formula & system & method & Si–C_LG distance (LG: leaving group) [Å] \\
\hline
the intermediate in the aqueous cleavage of the Si-C bond of Si(OH)3-CH2SiH3 (a cluster model of SiC or SiCO) by NH2O⁻ & 3 further explicit waters, etchant at 1 mol/L, associative path; at this point: adduct & B3LYP-D4/C-PCM & 1.888 \\